compound & space group & system & theory & remark & energy of substitution [eV] \\
\hline
GaAl4P5 & Cm & Si substituting for Al (site 1 of 2), 1 in 12 & r2SCAN+rVV10 & doubtful: it includes the strain energy of another functional's geometry & 2.00 \\